Calculated properties

Task: estimate the PET-OMAD-S (machine-learned potential) result for a Sb substitutional on Si in GeSi₂Sn (P4̄m2, #115) (1-in-16 replacement).
Answer: ΔE_sub 0.4 eV

Q: What does RPBE give for alpha-GeTe(112̄0) surface (10.4 Å thick)?
A: The E_vac − E_CBM is 3.9 eV.
In the lab, GeTe (R3m) shows an electron affinity of 4.2 eV (2e+20 carriers per cm³, from Al-Al2O3-GeTe junction, tunnelling).

Task: estimate the DFT (PBE) result for a N substitutional on C in C₂HfTi (R3̄m, #166) (1-in-14 replacement).
Answer: density of states within about 0.4 eV of the Fermi energy 0.165 states/eV per atom

Task: estimate the WC result for AlGaO₃(0001) surface (R3̄, #148) (8.9 Å thick).
Answer: E_vac − E_VBM 6.6 eV

Task: estimate the DFT (PBE) result for monoclinic Ga₂S₃(010) surface (Cc, #9) (6.6 Å thick).
Answer: mean nearest-neighbour (NN) spacing 2.283 Å, slab thickness d between the centres of the outermost atoms 5.081 Å and shortest interatomic contact 2.213 Å

Q: What does DFT (LDA) give for a neutral As vacancy in a sheet of AsClTi (calculated in a cell of 36 atoms)?
A: The computed occupied-unoccupied gap is 0.000 eV.

Q: What does vdW-DF-cx give for neutral antisite Ag on the Li sublattice in AgLiO₆Ta₂ (R3, #146) (40-atom supercell, referenced to the pure elements) (remark: doubtful: it includes the strain energy of another functional's geometry)?
A: The energy of formation is 3.7 eV.

Q: What does DFT (PBE) give for a Ti substitutional on Al (site 3 of 4) in Al₄As₅B (Cm, #8) (1-in-12 replacement) (remark: doubtful: the moment doesn't fit the electron count, so bands are partly filled on this k-mesh)?
A: The M_tot per cell is 0.874 μB and the largest local spin magnetic moment μ_spin is 0.694 μB.

Task: estimate the PET-OMat-S (machine-learned potential) result for Ge substituting for Ga in zinc-blende GaAs (F-43m) (1 in 16).
Answer: ΔE_sub 0.9 eV

Q: What does optB88-vdW give for an Y substitutional on Zr in O₆Sr₂TiZr (I4/m, #87) (1-in-4 replacement) (remark: doubtful: it includes the strain energy of another functional's geometry)?
A: The ΔE_sub is 2.8 eV.

Q: What does DFT (PBE) give for a neutral Al vacancy (next to 6 Al and 6 Nb) in Al₂C₂Nb₃Ti (P3m1, #156) (32-atom supercell, referenced to the pure elements)?
A: The energy of formation is 3.2 eV.

Q: What does DFT (r2SCAN) give for O₅SnW (Pmc2₁, #26) (remark: doubtful)?
A: The lattice constant b is 11.83 Å.